## ordered GaSe0.5S0.5 (space group P-6m2, no. 187)
PBE+D3(BJ) results
hole eff. mass (directional harmonic avg.): 0.298 mₑ

## Sn3S4Se2, sheet, +1.5% biaxial strain in its plane
GGA-PBE results
hole eff. mass (directional harmonic avg.): 0.478 mₑ

## ScSbSeTe2, 2D slab
GLLB-SC results
hole eff. mass (directional harmonic avg.): 0.265 mₑ

## ordered Ge0.1875Si0.8125 (space group Cm, no. 8)
GFN1-xTB (tight binding) results
hole eff. mass (directional harmonic avg.): 0.275 mₑ

## GeSiO4 (space group F-43m)
GGA-PBEsol results
remark: doubtful
hole eff. mass (directional harmonic avg.): 1.706 mₑ

## ordered InP0.625As0.375 (space group Pm, no. 6)
r²SCAN results
hole eff. mass (directional harmonic avg.): 0.109 mₑ

## SnWO5 (space group Cm, no. 8), (001) in-plane biaxial strain of +1.5%
r²SCAN results
remark: doubtful
hole eff. mass (directional harmonic avg.): 5.822 mₑ

## KLaZr2O6 (space group I-42m, no. 121), (001) in-plane biaxial strain of -3.6%, no out-of-plane cell relaxation
GGA-PBEsol results
hole eff. mass (directional harmonic avg.): 1.195 mₑ
strain energy per atom: 45.11 meV per atom
average in-plane stress (tensile positive): -15.48 GPa

## In2GaAl3N6 (space group Cm, no. 8), (001) in-plane biaxial strain of -2.25%
GGA-PBEsol results
hole eff. mass (directional harmonic avg.): 1.183 mₑ
strain energy per atom: 12.49 meV per atom
average in-plane stress (tensile positive): -7.380 GPa

## KLiTa2O6 (space group R3), +3% uniaxial strain along [0001]
GGA-PBE results
remark: doubtful
hole eff. mass (directional harmonic avg.): 2.335 mₑ

## titanium orthosilicate (space group I41md, no. 109), in the GeSiO4 lattice
GGA-PBEsol results
hole eff. mass (directional harmonic avg.): 1.537 mₑ

## YSc2In2N5 (space group Immm, no. 71), (100) in-plane biaxial strain of +1%
GGA-PBE results
hole eff. mass (directional harmonic avg.): 0.440 mₑ

## ScBN2 (space group P3m1), on the lattice of AlBN2
rev-vdW-DF2 results
remark: doubtful
hole eff. mass (directional harmonic avg.): 1.166 mₑ

## Zr2GeSiO8 (space group I-4, no. 82), -3.6% axial strain in the [001] direction
GGA-PBE results
remark: doubtful
hole eff. mass (directional harmonic avg.): 2.400 mₑ

## tantalum pentoxide (space group Pmmn, no. 59), (100) in-plane biaxial strain of -0.5%
GGA-PBE results
hole eff. mass (directional harmonic avg.): 2.075 mₑ

## Li2RhInO4 (space group P-3m1)
GGA-PBEsol results
remark: doubtful
hole eff. mass (directional harmonic avg.): 6.846 mₑ

## ordered Hf0.5Ti0.5S2 (space group I-4m2, no. 119)
LAK results
hole eff. mass (directional harmonic avg.): 0.976 mₑ

## CdBe3SSe3 (space group R3m, no. 160)
GGA-PBEsol results
hole eff. mass (directional harmonic avg.): 0.470 mₑ

## cubic cesium lead fluoride, -0.75% axial strain in the [001] direction
GGA-PBEsol results
hole eff. mass (directional harmonic avg.): 0.314 mₑ
strain energy per atom: -0.190 meV per atom
tension-positive uniaxial stress: -0.789 GPa

## Li2TaNbO6 (space group R-3, no. 148), +1% [11-20] uniaxial strain, lateral dimensions fixed
revPBE results
remark: doubtful
hole eff. mass (directional harmonic avg.): 1.786 mₑ

## cubic BaTiO3 (space group Pm-3m), +1% biaxial strain in the (001) plane
GGA-PBE results
remark: doubtful
hole eff. mass (directional harmonic avg.): 1.185 mₑ

## CuTaO3 (space group R-3c)
GGA-PBEsol results
remark: doubtful
hole eff. mass (directional harmonic avg.): 2.168 mₑ

## GeSi2N4 (space group Pm, no. 6), (100) in-plane biaxial strain of -1%
GFN1-xTB (tight binding) results
hole eff. mass (directional harmonic avg.): 1.956 mₑ
strain energy per atom: 2.319 meV per atom
average in-plane stress (tensile positive): -3.170 GPa

## MgCdHgSe3 (space group P3m1, no. 156), (11-20) in-plane biaxial strain of -1.6%
mBJ results
hole eff. mass (directional harmonic avg.): 0.350 mₑ